Simulation summary

compound  space group  system  theory  remark  result
MoO<sub>2</sub>Cl<sub>2</sub> on the (110) surface of molybdenum precovered with 8.0 chlorine atoms per nm²  -  1.12 nm² cell  r2SCAN+rVV10//rev-vdW-DF2  the same calculation in rev-vdW-DF2 missed its lab check on clean surfaces; the layer rearranges into a higher form than its reference, and a lower one may exist; it may split as it lands  ΔE<sub>ads</sub> relative to the clean surface (positive = weaker adsorption) 3.57 eV
wurtzite AlN doped with 41.7% Er on the cation sites  -  stress-free, one quasi-random Al28Er20N48 cell, uniform polarization reversal through the layered hexagonal structure  r2SCAN+rVV10  -  average anion displacement relative to the cations 1.084 Å; effective charge of an anion over its travel -3.01 e
single Fe atom on freestanding 1H-MoS<sub>2</sub> monolayer with one S vacancy in the top S layer  -  -  RPBE on r2SCAN+rVV10 geometries  the same calculation in r2SCAN+rVV10 missed its lab check  E<sub>ads</sub> at the most favorable site, referenced to the isolated atom, positive for binding 2.96 eV; E<sub>TS</sub> (through-sheet penetration, free atom = 0) 0.35 eV; relative energy of the deepest site (zero: adatom on pristine sheet) -1.39 eV; energy at the top of the pass-through path measured from the adatom state on the pristine monolayer 1.92 eV
amorphous In-Zn oxide (In:Zn = 1:1)  -  O atom (of a hydroxyl; neighbours Zn at 1.96 Å (which has 4 O), Zn at 2.03 Å (5 O), Zn at 2.07 Å (5 O); H at 1.017 Å; 1.02 Å from the defect) at interstitial H (charge +1; as a hydroxyl; nearest metals Zn at 2.2 Å, Zn at 2.4 Å, Zn at 2.5 Å, In at 2.6 Å and In at 2.7 Å)  LAK on r2SCAN geometries  such values missed their lab check; a learned potential made the glass; includes a lasting rearrangement of the glass  ¹⁷O C_Q -3.09 MHz; η (EFG) 0.49
layered hexagonal AlN co-doped with 25 cat% Ca and 25 cat% Zr, held flat  -  stress-free, one quasi-random Al24Ca12Zr12N48 cell  r2SCAN+rVV10  not checked against measurements  a 3.582 Å; c-axis lattice constant 4.521 Å
the reaction Rh(hfac)(CO)2(g) → RhF3(s) + 4 C(s) + CHF3(g) + 2 CO2(g)  -  hfac: hexafluoroacetylacetonate  RPBE//rev-vdW-DF2  this method missed its lab check, putting depositions too far uphill  reaction energy without zero-point or thermal corrections -1.55 eV; free energy of reaction, ΔG<sub>r</sub>, at 200 °C and a partial pressure of 1 bar for each gas -2.60 eV; free energy of reaction, ΔG<sub>r</sub>, at 300 °C and a partial pressure of 1 bar for each gas -2.80 eV; free energy of reaction, ΔG<sub>r</sub>, at 400 °C and a partial pressure of 1 bar for each gas -3.00 eV
Tl<sub>5</sub>Y<sub>3</sub>  Cmcm  r2SCAN structure, axes b < a < c  LAK + Boltzmann transport with a constant relaxation time  the same calculation in r2SCAN missed its lab check on Hall coefficients for a constant mean free path; a component's sign depends on the scattering that is assumed  ordinary low-field Hall coefficient R<sub>H</sub> for B ∥ a at 295 K (negative for electrons) -0.614 ×10⁻¹⁰ m³/C; ordinary Hall coefficient R<sub>0</sub> at 295 K in a weak field parallel to b (negative for electron-like carriers) -8.47 ×10⁻¹⁰ m³/C; weak-field ordinary Hall constant at 295 K for a c-axis field (positive if hole-like) -7.40 ×10⁻¹⁰ m³/C; direction-averaged ordinary low-field Hall coefficient R<sub>H</sub> at 295 K (negative for electrons) -5.49 ×10⁻¹⁰ m³/C
Si–N bond cleavage in Si(NH<sub>2</sub>)<sub>3</sub>-N(CH<sub>3</sub>)SiH<sub>3</sub> (a cluster model of SiCN) by HF<sub>2</sub>⁻ in aqueous solution  -  3 further explicit waters, etchant at 1 mol/L, associative path  B3LYP-D4/C-PCM  this method missed its lab check; probably overstates the barrier, as another protonated group would leave first; ωB97M-V's Si-N barriers are far below those from measured etch rates  Gibbs free energy increase at 25 °C between the two points that define the ωB97M-V barrier 56.9 kJ mol⁻¹